Simulation summary

crystal, space group, case, theory, result
titanium trisulphide (TiS₃), P2₁/m, "isolated sheet, 1L", rev-vdW-DF2, electron affinity 5.29 eV
ordered Ge₀.₂Si₀.₈, Cm, "neutral Li interstitial, 30-atom simulation cell, Si-rich chemical potentials", PET-OMat-S (machine-learned potential), defect formation energy 0.26 eV
Cd₂MgSe₃ (cadmium magnesium selenide), I-4m2, -, HSE06@PBE, calculated band gap 2.02 eV
Co₃NiCu intermetallic, Imm2, "(010) surface, 5.3 Å thin film", PBE, work function 4.72 eV